DFT results

PET-OMat-S (machine-learned potential) gives SnMoNi6 (Pmm2) (1 + 1 superlattice) a ΘD (elastic) of 390.0 K.

DFT-LDA predicts that a two-dimensional crystal of TiSe2 (two layers, parallel, Se over Se) has an electronic density of states near the Fermi level (within about 0.2 eV) of 0.300 states/eV per atom and an interlayer binding energy of the bilayer of 0.142 J m⁻².

PBE+D3(BJ) predicts that a sheet of InGaSe2 (two layers, turned 180°, Se over In) (remark: doubtful) has a conduction band minimum below the vacuum level of 4.67 eV.

DFT (r2SCAN) predicts that HgZnSSe (P3m1) has an electron effective mass m* of 0.07 m_0.